DFT results

rVV10 run on Mn2GeI6 [C2/m] (remark: without LO-TO splitting) finished: top zone-centre optical mode = 168 cm⁻¹